Within r2SCAN, a threefold-coordinated Si atom (C_3≡Si•) near the interface of SiO₂ on polar 4H-SiC faces (0.8 Å into the 4H-SiC from interface 1, the Si face, (0001), of 4H-SiC against SiO2, total charge 0, reaction: among the atoms of Si-H + H2S, a step that breaks Si-H and S-H and forms Si-H, Si-S and O-H) (remark: one path at one site in one model; a more direct path may be much lower; not checked against measurements) is found to have a ΔE_TS relative to a lone neutral passivated DB and H₂S gas of 2.14 eV.